First-principles data

We ran HSE06 (CP2K, on a learned potential's structure) on the P diffusion step along Si(0)–Si(II)–O at the model A (111) Si–SiO2 interface strained by -7.0% (entry 20, 2.39 Å Si–Si bond, 135° Si–O–Si angle, total charge -5) and found that its formation energy E_f with respect to the atom in crystalline silicon and a host of the same charge is 1.31 eV and its ΔE of the hop is 2.58 eV.
We ran r2SCAN (CP2K, relaxed, mesh: 1, test path: True) on H hopping along O-Si⁴⁺-O at a thick rough Si(001)/SiO2 interface, model A (around 21: Si-O-Si 136° and 142°) at -1.5% strain with charge +1 and found that its formation energy E_f with respect to the atom in crystalline silicon and a host of the same charge is -0.731 eV and its migration energy is 1.33 eV.